Calculated properties

1. La₂Ir₄SbAs₃ in P4̄m2: DFT-r2SCAN N(EF) 0.44 per eV per atom
2. TaAl in P21/m: DFT-r2SCAN Fermi-level density of states g(EF) in the presence of SOC 0.47 per eV per atom, binding energy per atom relative to free atoms (SOC included) 5.83 eV atom⁻¹